Simulation summary

PET-OMAD-S (machine-learned potential) run on YLiSTe (R-3m) finished: shear modulus (VRH average) = 19.23 GPa, modulus of elasticity (Hill average) = 50.87 GPa, elastic constant C11 = 71.07 GPa, elastic constant C12 = 42.13 GPa, elastic constant C13 = 32.67 GPa, elastic constant C33 = 72.97 GPa
HSE06 hybrid DFT run on ordered Mo0.75W0.25O3 (P1) finished: shear modulus (VRH average) = 29.07 GPa, modulus of elasticity (Hill average) = 72.24 GPa, highest zone-center phonon frequency of the computed cell = 1085 1/cm, mixing energy relative to WO3 and MoO3 in the P21/c structure = 3.417 meV per atom, ν_VRH = 0.242, longitudinal sound velocity vl (polycrystalline) = 4.131 km/s
PET-OMat-S (machine-learned potential) run on Ba4SbI5 (C2/m) finished: shear modulus (VRH average) = 5.29 GPa, modulus of elasticity (Hill average) = 13.23 GPa, ν_VRH = 0.251, longitudinal sound velocity vl (polycrystalline) = 1.986 km/s, S-wave velocity of the polycrystalline material = 1.145 km/s, θD^el = 100.3 K
PET-OMAD-S (machine-learned potential) run on rock-salt BaSe (Fm-3m) finished: shear modulus (VRH average) = 20.59 GPa, modulus of elasticity (Hill average) = 52.54 GPa, elastic constant C11 = 89.51 GPa, elastic constant C12 = 13.88 GPa, elastic constant C44 = 13.37 GPa, ν_VRH = 0.276
PET-OMat-S (machine-learned potential) run on NbMnGa (I4mm) finished: shear modulus (VRH average) = 43.61 GPa, modulus of elasticity (Hill average) = 116.7 GPa, elastic constant C11 = 157.2 GPa, elastic constant C12 = 82.41 GPa, elastic constant C13 = 111.8 GPa, elastic constant C33 = 168.1 GPa
PET-OMat-S (machine-learned potential) run on Pd6InSb (P-6m2) finished: shear modulus (VRH average) = 41.47 GPa, modulus of elasticity (Hill average) = 113.6 GPa, elastic constant C11 = 211.0 GPa, elastic constant C12 = 113.9 GPa, elastic constant C13 = 106.1 GPa, elastic constant C33 = 233.7 GPa
BEEF-vdW run on MgHg2ZnTe2S2 (Fmm2) finished: shear modulus (VRH average) = 13.00 GPa, modulus of elasticity (Hill average) = 35.19 GPa, highest zone-center phonon frequency of the computed cell = 290.3 1/cm, ν_VRH = 0.354, longitudinal sound velocity vl (polycrystalline) = 3.179 km/s, S-wave velocity of the polycrystalline material = 1.513 km/s
PET-OMAD-S (machine-learned potential) run on BaSbAuTe3 (P21/m) finished: shear modulus (VRH average) = 15.56 GPa, modulus of elasticity (Hill average) = 39.51 GPa, ν_VRH = 0.270, longitudinal sound velocity vl (polycrystalline) = 2.629 km/s, S-wave velocity of the polycrystalline material = 1.476 km/s, θD^el = 153.2 K